DFT results

## Cr7Cs6Te10 (Amm2, #38), (120) surface
r2SCAN meta-GGA results
E_surf: 0.22 J/m2

## Mg2TeSe (P63/mmc, #194), (10-11) surface
r2SCAN+rVV10 results
E_surf: 0.61 J/m2

## NaLuO2 (R-3m), (10-14) surface
r2SCAN meta-GGA results
E_surf: 0.89 J/m2

## CuTlO (Pnma, #62), (100) surface
r2SCAN meta-GGA results
E_surf: 0.13 J/m2

## orthorhombic calcium metagermanate perovskite, (100) surface
r2SCAN meta-GGA results
E_surf: 1.33 J/m2

## BeRuTcY2B3 (Pc, #7), (10-1) surface
r2SCAN meta-GGA results
E_surf: 2.02 J/m2

## (C2H6)(CH4)(HCl)2(PClF2) (P1), (101) surface
r2SCAN+rVV10 results
remark: perhaps lowered by a distortion
E_surf: 0.07 J/m2

## HgAg2SiSe3S (Cm, #8), (11-1) surface
r2SCAN+rVV10 results
remark: perhaps lowered by a distortion
E_surf: 0.42 J/m2

## MgIn4N5 (I-4), (210) surface
r2SCAN+rVV10 results
E_surf: 1.65 J/m2

## AuMg2Ag3Ge2Te8 (P-4, #81), (113) surface
r2SCAN+rVV10 results
remark: may be polar
E_surf: 0.47 J/m2

## CsGaSBr2 (P-1), (010) surface
r2SCAN meta-GGA results
E_surf: 0.06 J/m2

## Mo3TlTe3 (P63/m, #176), (12-30) surface
r2SCAN+rVV10 results
E_surf: 0.32 J/m2